Simulation summary

According to RPBE//rev-vdW-DF2, the reaction Mo((CH3)3CN)2Cl2* + Si* → Mo((CH3)3CN)2Cl* + SiCl* on Mo(110) precovered with 11.4 Si per nm² (slab area 1.75 × 10⁻¹⁴ cm² per cell) (remark: the surface itself rearranges; an adsorbed state may be short-lived) has a barrier height from the separately adsorbed reactants of 0.51 eV.
At the r2SCAN on r2SCAN+rVV10 geometries level, an N atom (bonded to 2 C and Ti; one of 2 alike) of intact adsorbed Ti(NMe2)4 on pristine GaN(10-10) (θ = 1.01 nm⁻²) (remark: partly dissociated, with a bond stretched by over 18%) shows a ground-state q_Bader(N) of -1.22 e, a net Bader charge of the core-ionized nitrogen atom, core-hole charge included of -1.18 e, an extra electrons in the adsorbate's Bader volumes with the core hole relative to the ground state (overestimate of charge transfer) of 0.27 and a range (max − min) of N 1s shifts over like atoms in the initial-state approximation of 0.14 eV.
According to r2SCAN, an O atom (bonded to 3 In; 3.08 Å from the defect) at an O vacancy with one H 2.1 Å away (charge -1; as H on metal; the missing O was bonded to 3 In; the metals nearest to the vacant site are In at 1.7 Å, In at 1.8 Å, In at 2.2 Å, In at 3.6 Å and In at 3.9 Å) in indium zinc oxide (amorphous, 5 In per 1 Zn) (remark: such values missed their lab check; a learned potential made the glass; the structure isn't a minimum in HSE06; metals trap two of the electrons, and in HSE06 such forms are almost never as stable as charge +1) has a ¹⁷O quadrupole coupling constant (C_Q) of 5.99 MHz and a quadrupole asymmetry parameter η of 0.49.
According to r2SCAN+rVV10, an O dopant on a Se site in rock-salt PbSe has a Bader charge of the O atom in charge state 0 of -1.22 e.